Calculated properties

* tetragonal Br2Li4Se2Sr (P4/mmm), uniaxial [110] strain of +0.75%: PET-OMAD-S (machine-learned potential) E(ε) − E(0) 0.160 meV/atom, uniaxial normal stress (compression negative) 0.276 GPa
* wurtzite MgO, uniaxial [11-20] strain of +1.6%: MACE-MPA-0 (machine-learned potential) E(ε) − E(0) 1.227 meV/atom, uniaxial normal stress (compression negative) 1.982 GPa
* trigonal BiCuP2Se6 (P-31c), uniaxial [11-20] strain of -1.5%: PBE+D3(BJ) E(ε) − E(0) 0.928 meV/atom, uniaxial normal stress (compression negative) -0.811 GPa
* monoclinic Cl6Mg2Zn (C2/m), biaxial ε_∥ = -1%, (100) plane: PBE+D3(BJ) E(ε) − E(0) 0.950 meV/atom, average in-plane stress (tensile positive) -0.548 GPa
* monoclinic B8Ta3V3 (Cm), under biaxial strain of -3.6% in the (001) plane, other dimensions fixed: MACE-MPA-0 (machine-learned potential) E(ε) − E(0) 68.95 meV/atom, average in-plane stress (tensile positive) -34.86 GPa
* hexagonal Cs3CuO (P63/mmc), uniaxial [1-100] strain of +1%: GGA-PBEsol E(ε) − E(0) 0.107 meV/atom
* rocksalt NSc (Fm-3m), biaxial ε_∥ = -2%, (001) plane: PET-OMat-S (machine-learned potential) E(ε) − E(0) 13.16 meV/atom, average in-plane stress (tensile positive) -9.581 GPa
* B27 SiTi, uniaxial [010] strain of -1.5%: MACE-MPA-0 (machine-learned potential) E(ε) − E(0) 1.877 meV/atom, uniaxial normal stress (compression negative) -2.654 GPa
* rhombohedral Co3NiSi4 (R3), uniaxial [1-100] strain of -1.5%: MACE-MPA-0 (machine-learned potential) E(ε) − E(0) 2.314 meV/atom, uniaxial normal stress (compression negative) -4.596 GPa
* trigonal CaCd2P2 (P-3m1), biaxial ε_∥ = -2%, (0001) plane: PET-OMat-S (machine-learned potential) E(ε) − E(0) 7.669 meV/atom, average in-plane stress (tensile positive) -2.818 GPa
* rhombohedral AlLa2O6Sc (R-3), under biaxial strain of +1.6% in the (0001) plane, other dimensions fixed: SevenNet-0 (machine-learned potential) E(ε) − E(0) 7.624 meV/atom, average in-plane stress (tensile positive) 5.982 GPa
* orthorhombic OPb (Pmn21), under biaxial strain of +1.5% in the (010) plane, other dimensions fixed: LDA (remark: doubtful) E(ε) − E(0) 4.465 meV/atom, average in-plane stress (tensile positive) 2.658 GPa
* tetragonal H2Hf2Pd (I4/mmm), under biaxial strain of +3% in the (001) plane, other dimensions fixed: SevenNet-l3i5 (machine-learned potential) E(ε) − E(0) 19.94 meV/atom, average in-plane stress (tensile positive) 8.013 GPa
* orthorhombic Al8CoNi7 (Pmmm), under biaxial strain of +1% in the (001) plane, other dimensions fixed: EAM (force field) E(ε) − E(0) 2.364 meV/atom, average in-plane stress (tensile positive) 3.237 GPa
* orthorhombic Co3Ni2Si10 (Immm), biaxial ε_∥ = +2%, (001) plane: MACE-MPA-0 (machine-learned potential) E(ε) − E(0) 9.438 meV/atom, average in-plane stress (tensile positive) 5.452 GPa
* monoclinic Ge3N8SiSn2 (Pm), uniaxial [100] strain of +2%: GGA-PBEsol E(ε) − E(0) 2.346 meV/atom, uniaxial normal stress (compression negative) 2.975 GPa
* CuAu-I ordered As2GaIn (P-4m2), biaxial ε_∥ = -0.8%, (001) plane: r²SCAN E(ε) − E(0) 1.065 meV/atom, average in-plane stress (tensile positive) -0.806 GPa
* tetragonal SiS2 (I-42d), +1.5% biaxial strain in the (001) plane, other dimensions held: LDA E(ε) − E(0) 1.392 meV/atom, average in-plane stress (tensile positive) 0.810 GPa
* L10 AuCu (P4/mmm), +2% biaxial strain in the (001) plane, other dimensions held: GGA-PBE (remark: doubtful: the k-mesh, or the interpolation on it, may be too coarse) E(ε) − E(0) 10.34 meV/atom, average in-plane stress (tensile positive) 5.322 GPa
* alpha-HNaO (Cmcm), uniaxial [010] strain of -4.5%: GGA-PBE E(ε) − E(0) 2.172 meV/atom, uniaxial normal stress (compression negative) -1.158 GPa
* orthorhombic Si8Ti3Zr (Amm2), uniaxial [100] strain of -0.75%: PET-MAD-S 1.6 (machine-learned potential) E(ε) − E(0) 0.584 meV/atom, uniaxial normal stress (compression negative) -1.677 GPa
* Ba2TiSnO6 (Pmm2), +2% biaxial strain in the (001) plane: GGA-PBE E(ε) − E(0) 8.787 meV/atom, average in-plane stress (tensile positive) 5.094 GPa
* trigonal CMo2N2Nb (P3m1), applied [0001]–[11-20] shear of +3%: MACE-MPA-0 (machine-learned potential) E(ε) − E(0) 2.699 meV/atom, shearing stress (τ) 2.725 GPa
* trigonal CaP2Zn2 (P-3m1), biaxial ε_∥ = -1.5%, (10-10) plane: MACE-MPA-0+D3(BJ) (machine-learned potential) E(ε) − E(0) 4.070 meV/atom, average in-plane stress (tensile positive) -2.381 GPa
* orthorhombic Fe2O5Sr3 (Immm), biaxial ε_∥ = -0.5%, (001) plane: GGA-PBEsol (remark: doubtful) E(ε) − E(0) 0.528 meV/atom
* orthorhombic Ba2O9SrTi3 (Amm2), under biaxial strain of -1.5% in the (001) plane, other dimensions fixed: rigid-ion Morse (force field) (remark: doubtful) E(ε) − E(0) 7.392 meV/atom, average in-plane stress (tensile positive) -6.521 GPa
* beta-HPd, under biaxial strain of +1.6% in the (001) plane, other dimensions fixed: MACE-MPA-0 (machine-learned potential) E(ε) − E(0) 4.932 meV/atom, average in-plane stress (tensile positive) 5.282 GPa
* SeSn, nanosheet, in-plane strain: +1%, biaxial: r²SCAN (remark: doubtful: it relaxed to a cell whose proportions differ from the given one's by over 8%) E(ε) − E(0) 1.259 meV/atom, mean in-plane 2D stress (positive = tensile) 0.414 N/m
* rocksalt HLi, biaxial ε_∥ = -2%, (001) plane: GGA-PBEsol E(ε) − E(0) 2.611 meV/atom, average in-plane stress (tensile positive) -2.232 GPa
* GeS2SeSnTe, nanosheet, uniaxial ΔL/L_0 = +2% along the in-plane direction orthogonal to a shortest lattice vector: PET-OMAD-S (machine-learned potential) E(ε) − E(0) 2.724 meV/atom, uniaxial stress as force per unit width (positive for tension) 1.103 N/m
* hexagonal N2NbTa (P-6), biaxial ε_∥ = -3%, (0001) plane: PET-MAD-S 1.6 (machine-learned potential) E(ε) − E(0) 41.71 meV/atom, average in-plane stress (tensile positive) -19.86 GPa
* tetragonal FeNi6Pd (P4/mmm), biaxial ε_∥ = +4.5%, (001) plane: EAM (force field) E(ε) − E(0) 14.69 meV/atom, average in-plane stress (tensile positive) 3.371 GPa